Computed values

formula  functional  remark  activation barrier relative to the adsorbed reactant [eV]
the reaction MoOBr3* → MoOBr2* + Br* on Mo(110)  optB88-vdW//rev-vdW-DF2  the same calculation in rev-vdW-DF2 missed its lab check; further bonds break past the saddle  0.07
CH2NH2(ads) → CHNH2(ads) + H(ads) on the Ru(10-11) surface  rev-vdW-DF2  this method missed its lab check  0.34